Calculated properties

Calculations on the reaction CpH* → (Cp)* + H* on Si-terminated MnP-type RhSi(011) (axes b < a < c) with harmonic transition-state theory on rev-vdW-DF2 (remark: this method missed its lab check on barriers) yield a log10(k1/s⁻¹), forward step, T = 200 °C of 3.7, a log10(k1/s⁻¹), forward step, T = 300 °C of 5.5, a log10(k1/s⁻¹), forward step, T = 400 °C of 6.7, a base-10 logarithm of the per-site reverse rate constant in s⁻¹ at 300 °C and unit coverages of 7.4 and a reactive sticking coefficient at 300 °C (log10) of 0.0. With r²SCAN+rVV10//rev-vdW-DF2, we obtain for SiCl2OH* dissociation to SiCl2* + OH* on Si-terminated MoSi2(112) (tetragonal phase) (remark: not checked against measurements) a ΔE of reaction with adsorbates at infinite separation of -0.15 eV.